Computed values

When W(CH3)6 adsorbed on Si-terminated tetragonal WSi2(112) precovered with 6.4 Cl per nm² (1.24 nm² cell) is calculated with rev-vdW-DF2 (remark: the layer has a lower arrangement that the search missed; may include a further rebuilding of the surface; a rough estimate, and no saddle; the path's top lies elsewhere), the energy to press the molecule through the layer, relative to the gas is 1.88 eV.
When MoF₆ adsorbed on Mo(321) already carrying 7.2 CO adsorbates per square nanometre (supercell area of 1.11 nm²) is calculated with r²SCAN+rVV10//rev-vdW-DF2 (remark: a rough estimate, and no saddle; the path's top lies elsewhere), the energy to press the molecule through the layer, relative to the gas is 0.14 eV.
We ran RPBE//rev-vdW-DF2 on Ti(N(CH3)2)2Cl2 adsorbed on Al-terminated γ-TiAl(110) precovered with 3.7 N(CH3)2 per nm² (supercell area of 1.37 nm²) (remark: a rough estimate, and no saddle) and found that its energy to press the molecule through the layer, relative to the gas is 3.52 eV.
When AlH(CH₃)₂ on Al/Co-terminated CoAl(110) with 6.6 preadsorbed CH₃ per nm² (supercell area of 0.91 nm²) is calculated with RPBE//rev-vdW-DF2 (remark: a rough estimate, and no saddle), the energy to press the molecule through the layer, relative to the gas is 0.84 eV.